compound & case & theory & remark & result \\
\hline
amorphous Si$_3$N$_4$ with 4.3×10¹⁴ cm⁻² NH$_2$ and 4.3×10¹⁴ cm⁻² NH & reaction AlH3(NMe3) → AlH3* + NMe3 (AlH3(NMe3) = trihydrido(trimethylamine)aluminium), 1.16 nm² cell, gas at 10 Pa & transition-state theory on r2SCAN+rVV10 & not checked against measurements; its edge-sharing tetrahedra may be unusually reactive; one patch of a glass that a learned potential made; the slab has a lower form & E$_a$ for desorption of the gaseous product (Arrhenius, 250 °C) 0.45 eV; log10(A$_{des}$ / s⁻¹) for the gaseous product at 250 °C 15.8; decadic logarithm of the rate constant for release of the gaseous product from the surface in s⁻¹ at 250 °C 11.4 \\
hexafluorobutadiene adsorbed on bare C54-TiSi2(001) & coverage 0.64 per nm², reacted: split into C4F3 (on Si and Ti) and 3 × F (on Ti), 3 C-F bonds opened & r2SCAN+rVV10 & not checked against measurements; the thin slab distorts; the surface is metastable, as it has a lower form; other products may be lower & reactive adsorption energy relative to the gas-phase molecule (negative = exothermic) -8.75 eV \\